DFT results

hexagonal I7 Se1 Ta3 (#186), pressurized to 2 GPa / PBE0@PBE / calculated lowest direct band-gap energy E_dir 1.913 eV
triclinic Cs2 Li2 O4 Si1 (#2), (100) plane strained biaxially by -2.4% / r2SCAN / calculated lowest direct band-gap energy E_dir 4.784 eV